The (010) face of orthorhombic manganese iron boride (MnFeB$_2$) in Amm2, No. 38 (8.7 Å thin film) was studied in DFT-PBEsol, where its N(E) within ~0.2 eV of E$_F$ equals 0.539 states/eV per atom, its degree of spin polarisation around E$_F$ equals -23.32 % and its largest local magnetic moment (spin contribution) equals 2.811 Bohr magnetons.

Within DFT-PBEsol, Nb at the vanadium position (site 3 of 3) in trigonal vanadium tungsten aluminum carbide (V$_3$WAl$_2$C$_2$) in P3m1, No. 156 (1 in every 12 substituted) is found to have a N(E) within ~0.4 eV of E$_F$ of 0.547 states/eV per atom.

monoclinic Bi$_3$TeSe$_3$ (010) in P2$_1$/m, No. 11 (8.1 Å thin film) was studied in HISS (remark: doubtful: this k-mesh is coarse for a metal), where its electron affinity χ equals 4.2 eV.

The (010) face of monoclinic rubidium lithium lead oxide (Rb$_2$Li$_2$PbO$_4$) in C2/m, No. 12 (3.4 Å thin film) was studied in DFT-PBEsol, where its electron affinity χ equals 2.1 eV.